Calculated properties

NaZnP (R3m) by r2SCAN+rVV10 → mass per unit volume 3.06 g/cm3, cohesive energy of the solid 2.54 eV atom⁻¹
Cs3PdH5 (P4/mbm) by DFT (r2SCAN) → mass per unit volume 4.09 g/cm3, energy above the convex hull of competing phases 21 meV/atom, cohesive energy of the solid 2.29 eV atom⁻¹
LiDyO2 (P21/c) by hybrid DFT (HSE06) → mass per unit volume 6.46 g/cm3, energy above the convex hull of competing phases 9 meV/atom
YGaF6 (R-3) by DFT-PBE → mass per unit volume 3.35 g/cm3, energy above the convex hull of competing phases -18 meV/atom, cohesive energy of the solid 5.09 eV atom⁻¹